Computed values

When the gas-phase reaction SiH2ClNH2 + NH3 → SiH2(NH2)2 + HCl is calculated with PW6B95-D3(BJ)//ωB97X-D3(BJ), the 298 K reaction enthalpy is 45.9 kJ/mol.

When an O atom (bonded to 2 In and 1 Ga; to 2 In, 1 Ga and 1 Zn without the defect; 2.84 Å from the defect) at an O vacancy holding one H (charge -1; as H on metal; the missing O was bonded to 2 In, 1 Ga and 1 Zn; nearest metals In at 1.7 Å, Zn at 2.2 Å, Ga at 2.3 Å, In at 3.1 Å and Ga at 3.4 Å) in amorphous 2:3:1 indium-gallium-zinc oxide is calculated with r2SCAN (remark: not checked against measurements; a learned potential made the glass; it may ionize in a larger cell; metals trap two of the electrons, and in HSE06 such forms are almost never as stable as charge +1; without the cell's charged background, about 0.2 eV higher per unit of positive charge; with the core hole its sign may differ), the initial-state oxygen 1s core-electron binding energy minus its mean value in the film without defects is 0.14 eV and the change in the atom's initial-state O 1s binding energy on introducing the defect is -0.05 eV.